DFT results

Calculations on InNaGe2Cl8 (P-1, no. 2) with r2SCAN + SOC yield a spin splitting ΔEVB of 0.00 meV, a valence-band spin-splitting strength αv of 0.00 eV Å, a magnitude of the conduction-band spin splitting of 0.00 meV and a spin-splitting coefficient αCB of 0.00 eV Å.